Simulation summary

| Crystal | Space group | Functional | Result | lab value |
|---|---|---|---|---|
| Ta3Ga2 | #127 | r2SCAN | crystal density 13.80 g/cc; energy relative to competing phases -40 meV atom⁻¹; cohesive energy (E_coh) 6.23 eV atom⁻¹; N(EF) 0.29 per eV per atom | - |
| rhombohedral BiFeO3 | R3c | HSE06 | magnetic moment 0.00 μB/atom | BiFeO3 (perovskite): saturation moment per atom = 0.01 μB (in a saturating field, 5 K, weak ferromagnetism of canted antiferromagnet, epitaxial film, SQUID magnetometry) |
| ThP2 | #62 | r2SCAN | formation energy from the elements -1.24 eV atom⁻¹ | - |
| B2 LiTl | - | r2SCAN | formation energy from the elements -0.25 eV atom⁻¹ | formation enthalpy = -53.6 kJ/mol, or -0.278 eV/atom (β-brass type, 298 K) |